Sr$_{2}$CuP$_{2}$O$_{8}$(001) surface (C2/m), 6.3 Å film
functional: HSE
remark: not the ground state
magnetization M: 0.08 Bohr magnetons per atom

Mg$_{3}$Gd (Fm$\bar{3}$m)
functional: HSE
remark: not the ground state
magnetization M: 1.85 Bohr magnetons per atom

MnFe6Ga (P-6m2)
functional: GGA-PBEsol
remark: doubtful
magnetization M: 0.73 Bohr magnetons per atom

Y5Ru2O12 (C2/m)
functional: HSE
magnetization M: 0.26 Bohr magnetons per atom

FePd4 (I4/m), (110) surface, 4.3 Å film
functional: r²SCAN+SOC
magnetization M: 0.95 Bohr magnetons per atom

SmRu$_{2}$Ge$_{2}$ (I4/mmm)
functional: r²SCAN
magnetization M: 1.14 Bohr magnetons per atom

PtV$_{2}$Te$_{6}$ (C2/m), nanosheet, 1 layer
functional: GGA-PBEsol
magnetization M: 0.30 Bohr magnetons per atom

FeIrCo$_{4}$(110) surface (Pmmm), 4.1 Å film
functional: GGA-PBEsol
remark: not the ground state
magnetization M: 1.54 Bohr magnetons per atom